Calculated properties

Ti<sub>4</sub>NiAu (space group No. 123)
functional: DFT-r2SCAN
density of states within about 0.2 eV of the Fermi energy: 0.651 states/eV per atom

Bi<sub>2</sub>SbS (space group No. 166)
functional: optB88-vdW
density of states within about 0.2 eV of the Fermi energy: 0.572 states/eV per atom
average Fermi velocity: 9.095 10⁵ m/s